## Pd₄Au₂Ag [P1], neutral vacant Ag site (Va_Ag) (next to 2 Ag, 2 Au and 8 Pd), supercell of 28 atoms
HSE12s results
density of states within about 0.4 eV of the Fermi level: 0.682 states/eV per atom

## (101) Mg₃PtAu₂ surface [P4/mmm], thickness t = 9.1 Å
BLYP results
density of states within about 0.2 eV of the Fermi level: 0.346 states/eV per atom

## Ca₄Cu [P1̄], Ag at the Cu position (Ag_Cu), 1/6 substitution
r2SCAN meta-GGA results
density of states within about 0.4 eV of the Fermi level: 0.899 states/eV per atom

## Hf₂CrSi₂ [P4/mbm], Cu at the Cr position (Cu_Cr), 1/6 substitution
PET-OMat-S (machine-learned potential) results
substitution energy: 0.1 eV

## cesium fluoborate [Pnma]
r²SCAN+D3(BJ)-ATM+SOC results
remark: doubtful: it includes the strain energy of another functional's geometry
formation energy: -3.3 eV/atom
expt.: formation enthalpy -1887.8 kJ/mol (298 K)

## InGa₅Al₂N₈ [P4̄2m], neutral Al interstitial (Alᵢ), 32-atom simulation cell, with respect to the elemental phases
DFT (PBEsol) results
formation energy: 5.8 eV

## AlSeO₄F [P1̄], neutral vacant O site (Va_O) (site 1 of 4), supercell of 28 atoms
r2SCAN meta-GGA results
largest shift of a host atom: 0.328 Å

## In2PAs [Pmm2], neutral In vacancy (site 1 of 5), 32-atom cell
BEEF-vdW results
calculated gap between filled and empty levels: 0.000 eV

## Pt₂PdSi₄ [R3̄m], Ir at the Pt position (Ir_Pt), 1/8 substitution
DFT-LDA results
remark: doubtful: it includes the strain energy of another functional's geometry
substitution energy: -0.1 eV

## Ni6In2N [Fm-3m], neutral In vacancy, 36-atom cell
DFT (PBEsol) results
remark: doubtful: the average over energy may be far from the value at the Fermi level itself, and can even change the other way
density of states within about 0.4 eV of the Fermi level: 0.640 states/eV per atom

## Cd₇ZnS₆Se₂ [P3m1]
DD-PBE0 results
calculated widest gap near the Fermi level: 1.958 eV
calculated gap between filled and empty levels: 1.958 eV

## Ti₃RuPd₄ [P4/mmm]
PET-OMAD-S (machine-learned potential) results
lowest optical phonon at the zone centre (negative if imaginary): 69.57 cm⁻¹

## Co₅RhNi₅ [P1]
HSE06 hybrid DFT results
remark: doubtful
net magnetic moment: 1.3 μB/atom

## RhCo₅Ni₄ [P1], Cu at the Ni position (Cu_Ni) (site 2 of 4), 1/12 substitution
PET-OMat-S (machine-learned potential) results
substitution energy: 0.3 eV

## Hf₃Ti₂S₄Se₆, sheet
HISS results
calculated widest gap near the Fermi level: 1.248 eV
calculated gap between filled and empty levels: 1.248 eV

## TiRu₆Si₅ [Cmmm]
vdW-DF3-opt1 results
density of states within about 0.4 eV of the Fermi level: 0.211 states/eV per atom

## Cd₃HgTe₄ [Pmm2], Au at the Cd position (Au_Cd) (site 2 of 2), 1/12 substitution
HSE06 hybrid DFT results
calculated widest gap near the Fermi level: 0.820 eV
calculated gap between filled and empty levels: 0.000 eV
expt.: Cd0.75Hg0.25Te (alloy, F-43m): optical gap 1.03 eV (film, electrodeposited, annealed at 300 C, optical absorption)

## Zr₂NiSi₂ [C2/m]
DFT (PBEsol) results
bulk modulus: 167 GPa

## Mg3Ag4Al [R-3m], neutral Mg-on-Ag antisite (8-fold site), 32-atom cell
r2SCAN meta-GGA results
density of states within about 0.4 eV of the Fermi level: 0.242 states/eV per atom

## Y3AuZn2 [P-3m1], Ni substituting for Au, 1 in 6
r²SCAN+rVV10 results
density of states within about 0.4 eV of the Fermi level: 0.649 states/eV per atom

## (001) MnAlSi surface [P4/nmm], thickness t = 17.1 Å
HSE06 hybrid DFT results
calculated band gap: 0.0 eV

## Sr₂Cu₂ZrSe₅ [C2/m], neutral Se interstitial (Seᵢ), 30-atom simulation cell, with respect to the elemental phases
DFT (PBEsol) results
formation energy: 1.6 eV

## MgYAuCu, (110) film, t ≈ 7 Å, outermost Au atoms replaced with Pd
HSE06 hybrid DFT results
remark: doubtful
density of states within about 0.2 eV of the Fermi level: 0.550 states/eV per atom

## double perovskite Sr2AlTaO6 [Fm-3m], Cr substituting for Ta, 1 in 4
TM results
net spin moment of the cell: 1 μB
largest spin moment on one atom: 1.126 μB

## HfPt5Al [P4/mmm]
r2SCAN meta-GGA results
density of states within about 0.4 eV of the Fermi level: 0.325 states/eV per atom

## In₃AlAs₂Sb₂ [Pmm2], neutral vacant Al site (Va_Al), supercell of 32 atoms
r2SCAN meta-GGA results
mean outward shift of the defect site's first shell of neighbours: -0.145 Å
largest shift of a host atom: 0.268 Å

## (101̄1) Co₄Cu surface [R3̄m], thickness t = 4.2 Å
SevenNet-0 (machine-learned potential) results
surface energy: 2.3 J/m2

## PdAu₂Cu₄Sn₅ [P3m1], Mn at the Cu position (Mn_Cu) (site 1 of 4), 1/12 substitution
SOGGA results
remark: doubtful: it includes the strain energy of another functional's geometry
substitution energy: 0.5 eV

## Sn₅S₉Se [P3m1], In at the Sn position (In_Sn) (site 5 of 5), 1/15 substitution
rVV10 results
substitution energy: 0.6 eV

## zinc-blende BeS [F-43m], Bi substituting for S, 1 in 27
HSE06 hybrid DFT results
calculated widest gap near the Fermi level: 1.887 eV
calculated gap between filled and empty levels: 0.000 eV
net spin moment of the cell: 1 μB
largest spin moment on one atom: 0.339 μB
expt.: undoped BeS (F-43m): band gap 5.5 eV

## aluminium diboride [P6/mmm], Sn at the Al position (Sn_Al), 1/8 substitution
HSE06 hybrid DFT results
density of states within about 0.4 eV of the Fermi level: 0.125 states/eV per atom

## C14 Be₂W, neutral Be-on-W antisite (Be_W), supercell of 36 atoms
r2SCAN meta-GGA results
density of states within about 0.4 eV of the Fermi level: 0.246 states/eV per atom